MgAgSn (110) surface (F-43m), 4.6 Å thin film / r²SCAN / calculated electronic band gap 0.00 eV
Cd5STe4 (I4/m) / OFR2 / electronic DOS in a window of about ±0.4 eV centered on the Fermi energy 0.355 states/eV per atom
K$_{2}$NaCuF$_{6}$ (Fm-3m) / DD-RSH-CAM (remark: not the ground state) / calculated electronic band gap 9.00 eV
HfAt$_{4}$ (P-1), hafnium-site vanadium, 1/6 substitution / rVV10 / total spin moment per cell 1 Bohr magnetons / maximum local spin moment 1.462 Bohr magnetons
SiGe (P-4m2), germanium-site tin (next to 2 Ge and 2 Si), 1/32 substitution / PET-MAD-S 1.6 (machine-learned potential) / substitution energy 0.48 eV
MgPdGa (P-62m), (10-10) surface, 21.3 Å film / LDA / electronic DOS in a window of about ±0.2 eV centered on the Fermi energy 0.355 states/eV per atom
CrMnRuSb (110) surface (F-43m), 4.3 Å thin film / PBEsol / average nearest-neighbour interatomic distance 2.622 angstrom / extent of the slab's atomic coordinates along the surface normal 2.986 angstrom / shortest nearest-neighbor distance 2.572 angstrom
VPd3Au12 (P4/mmm), Cu substituting for Pd (site 2 of 2), 1 in 6 / r²SCAN / substitution energy 0.35 eV
Fe$_{2}$Pt$_{2}$Cu$_{3}$Ni$_{3}$ (Pm) / MACE-MPA-0 (machine-learned potential) / compression modulus 171 GPa
quartz (SiO$_{2}$) (P3$_{2}$21) / MACE-MPA-0 (machine-learned potential) / compression modulus 35 GPa; vs experiment: bulk modulus 36.6 GPa (quartz, isotropic polycrystalline average)
Co$_{6}$Al$_{7}$Ga (Pm) / N12 (remark: doubtful: it includes the strain energy of another functional's geometry) / formation energy from the elements -0.55 eV/atom
MgZn$_{2}$S$_{2}$Se (100) surface (Imm2), 9.7 Å thin film / r²SCAN / surface energy per unit area 0.51 J/m2
CaBSi (11-20) surface (P-6m2), 8.8 Å thin film / WC / workfunction 3.39 eV
ZnIrF$_{6}$ (R-3), neutral interstitial copper atom, 32 atoms/cell / SOGGA / total spin moment per cell 3 Bohr magnetons / maximum local spin moment 0.491 Bohr magnetons
BaCaMgZn (F-43m) / r²SCAN / electronic DOS in a window of about ±0.4 eV centered on the Fermi energy 0.819 states/eV per atom
WRu$_{3}$ (I4/mmm) / TM / electronic DOS in a window of about ±0.2 eV centered on the Fermi energy 0.846 states/eV per atom / average Fermi velocity 4.898 10⁵ m/s